* amorphous SiO<sub>2</sub> with 4.1 OH/nm², band of the rock of CH2 bonded to C and N (mixed with the rock of CH3 bonded to C; one mode per cell) at the reacting site before the step (O)2Hf(NEtMe)2* + H2O → (O)2Hf(NEtMe)(OH)* + HNEtMe (earlier: Hf(NEtMe)4 binds at O-H and loses NEtMe as HNEtMe, then the grafted group loses NEtMe as HNEtMe to another O-H), 1.5 nm² cell: r²SCAN+rVV10 (remark: one small patch, and a learned potential made the glass) band composition (share of the assigned motion) 47 %